DFT results

Crystal; Case; Functional; Remark; Result
(2×1) Si(100) with one chlorine atom chemisorbed on each atom of the surface dimers; "etch step (*Si)2(*SiCl)SiCl + HCl(g) → (*Si)(*SiCl)SiCl2 + *SiH (HCl breaking the Si-Si back bond; biaxially strained by -2%), in-plane cell area of 1.14 nm²"; r2SCAN+rVV10; -; "Si-Cl distance at the transition state (a bond that the reaction forms) 2.88 Å; Si-H distance at the transition state (a bond that the reaction forms) 1.69 Å; scissile Cl–H bond length in the transition structure 1.80 angstrom; TS bond distance of the Si–Si bond cleaved in the reaction 2.66 angstrom; ν_imag(TS) (lower bound) 443 1/cm"
amorphous SiO₂ functionalized with Si-CH₃ at 4.1 groups per nm²; etch step (*O)3Si(CH3) + HCl(g) → (*O)3SiCl + CH4(g) (HCl replacing CH3), Si center with bond distances of 1.61, 1.64 and 1.66 Å to O and 1.84 Å to C before reaction, 1.84 Å bond cleaved, 1.45 nm² simulation cell; r2SCAN+rVV10; "one patch of a glass that a learned potential made; one site of one small amorphous model"; "Si-Cl distance at the transition state (a bond that the reaction forms) 2.69 Å; C-H distance at the transition state (a bond that the reaction forms) 1.28 Å; scissile Cl–H bond length in the transition structure 1.72 angstrom; scissile Si–C bond length in the transition structure 2.12 angstrom; ν_imag(TS) (lower bound) 585 1/cm"